r2SCAN predicts that Y3Zn (Cmcm) has a magnetic moment per atom of 0.00 μB/atom.

r2SCAN predicts that Ti4NiRu3 (No. 47) has a magnetic moment per atom of 0.00 μB/atom.

r2SCAN predicts that Mn2BiTe (No. 187) has a magnetic moment per atom of 0.00 μB/atom.

r2SCAN gives Li2CaPuS4 (No. 119) a magnetic moment per atom of 0.00 μB/atom.

r²SCAN+U gives Fr2PuO2Cl4 (No. 12) a magnetic moment per atom of 0.22 μB/atom.

r2SCAN gives FeAuZn (No. 129) a magnetic moment per atom of 0.00 μB/atom.

r2SCAN gives Zr3Mn (Cmcm) a magnetic moment per atom of 0.00 μB/atom.

r²SCAN+U predicts that BaSr7Cu3Co5O24 (No. 8) has a magnetic moment per atom of 0.38 μB/atom.

r²SCAN+rVV10 gives Tl3PaV2Te6 (No. 12) a magnetic moment per atom of 0.50 μB/atom.

r²SCAN+rVV10 gives V2S (No. 129) a magnetic moment per atom of 0.00 μB/atom.

r2SCAN predicts that Sr5ZnGa2 (No. 140) has a magnetic moment per atom of 0.06 μB/atom.

r²SCAN+U+rVV10 gives SrFe3Cl12 (No. 161) a magnetic moment per atom of 0.88 μB/atom.

r2SCAN gives CrFe14Ge (No. 65) a magnetic moment per atom of 2.08 μB/atom.

r2SCAN gives TaV4Al3 (No. 47) a magnetic moment per atom of 0.00 μB/atom.

r²SCAN+U gives Li4CrO(PO4)2 (No. 2) a magnetic moment per atom of 0.12 μB/atom.

r²SCAN+rVV10 predicts that C4H16Cl4CuN2O2 (No. 15) has a magnetic moment per atom of 0.03 μB/atom.